With DFT-HSE06, we obtain for ErPdAs2 (erbium palladium arsenide) (P4/nmm) (remark: not the ground state) a computed band gap of 0.0 eV.
Calculations on RuGeO4 (Cmmm) (keeping the RuWO4 lattice) with BEEF-vdW yield a computed band gap of 0.0 eV.
Calculations on NiCu5 (Cmmm) (at 5 GPa) with vdW-DF2 yield a computed band gap of 0.0 eV.
With HISS, we obtain for Fe4MnPd3 intermetallic (P4/mmm) a computed band gap of 0.0 eV.
When MgSiN2 (Pna21) is measured, the band gap is 5.6 eV (X-ray emission and absorption). With DFT-HSE06, we obtain for orthorhombic MgSiN2 a computed band gap of 5.6 eV.
Calculations on Y5Rh2O12 (yttrium rhodium oxide) (C2/m) with PBEsol+DMFT yield a computed band gap of 0.0 eV.
Calculations on ordered CaIrSi0.75Ge0.25 (R3) with DFT-r2SCAN yield a computed band gap of 0.0 eV.
With DFT-HSE06, we obtain for ordered Mg0.25Cd0.75S0.25Se0.75 (P3m1) (biaxially strained by -1.5% in the (0001) plane) a computed band gap of 2.0 eV.
With DFT-r2SCAN, we obtain for CaYPd2Sn2 intermetallic (P-3m1) a computed band gap of 0.0 eV.
With SOGGA, we obtain for Ti3Co13 intermetallic (P-6m2) a computed band gap of 0.0 eV.
Calculations on Mn5CoSn6 intermetallic (Immm) with HSE12s yield a computed band gap of 0.0 eV.
Calculations on LiNCO (R3m) with vdW-DF-cx yield a computed band gap of 4.8 eV.
With DFT-PBEsol, we obtain for RuSi2 (ruthenium silicide) (Immm) a computed band gap of 0.0 eV.
In experiments on Ge0.6Si0.4 (alloy, amorphous), the optical gap is 1.53 eV (film, hydrogenated (about 10 at.% H), E04 gap (absorption 10^4 cm-1), photothermal deflection spectroscopy). With AM05, we obtain for ordered Ge0.6Si0.4 (Imma) a computed band gap of 0.5 eV.
With DFT-HSE06, we obtain for Ca4As2HBr (R3m) (R3m-ordered, unlike-pair fraction 20%) a computed band gap of 2.0 eV.
Calculations on Hf3ZrO8 (Amm2) (+3% biaxial strain in the (001) plane) with DFT-HSE06 yield a computed band gap of 5.5 eV.
With DFT-HSE06, we obtain for Cs2K4I5Br (Amm2) a computed band gap of 4.8 eV.
With DFT-HSE06, we obtain for ordered CuIn0.5Al0.5Se2 (C2) a computed band gap of 1.5 eV.
With HSE03, we obtain for Ni2Ag2Sn3 (Amm2) a computed band gap of 0.0 eV.
Calculations on CF2OS (P21/c) (-2.25% biaxial strain in the (010) plane, other dimensions held) with r2SCANh yield a computed band gap of 4.6 eV.
Calculations on MgSc2Ir intermetallic (P4/mmm) with DFT-HSE06 yield a computed band gap of 0.0 eV.
With DFT-PBEsol, we obtain for Cs2ZnCl3F2 (Amm2) (+1% uniaxial strain along [010]) a computed band gap of 0.0 eV.
With DFT-r2SCAN, we obtain for TaCoSe5 (tantalum cobalt selenide) (Cmcm) (+2.25% uniaxial deformation along [100]) a computed band gap of 0.0 eV.
With DFT-HSE06, we obtain for V2GaC MAX phase (biaxially strained by +1% in the (0001) plane) a computed band gap of 0.0 eV.
With DFT-HSE06, we obtain for RbPbGeO3F (P-6m2) (keeping the CsPbGeO3F lattice) a computed band gap of 4.2 eV.
Calculations on CrNi4Au3 intermetallic (I4/mmm) with DFT-PBEsol yield a computed band gap of 0.0 eV.
Calculations on ordered Sr0.5Ca0.5Te2 (P4/nbm) (+1.6% uniaxial deformation along [110]) with LAK yield a computed band gap of 0.6 eV.
With DFT-r2SCAN, we obtain for C4H7BrINSe2 (Cc) (keeping the C4H7BrINS2 lattice) a computed band gap of 2.6 eV.
Experiment gives LiNbO3 (R3c) an optical gap of 3.81 eV (powder, direct allowed Tauc fit, UV-Visible Tauc plot). Calculations on LiNbO3 (lithium niobium oxide) (R3m) with MN15 yield a computed band gap of 6.0 eV.
Calculations on Sr4MgS5 (strontium magnesium sulfide) (I4/mmm) with DFT-PBEsol yield a computed band gap of 2.1 eV.
With HSE12s, we obtain for MnIrCoSn intermetallic (F-43m) a computed band gap of 0.0 eV.
With DFT-r2SCAN, we obtain for Rb2LiAsF6 (Fm-3m) a computed band gap of 5.0 eV.